Computed values

Q: What does RPBE give for Nb at the Σ7 (21-30)[0001] symmetric tilt grain boundary in hcp Ru (one solute atom per 0.61 nm²) (remark: the same calculation in r2SCAN missed its lab check)?
A: The E_seg at the most favorable segregation site, relative to a substitutional site in bulk Ru (negative if bound) is -1.05 eV.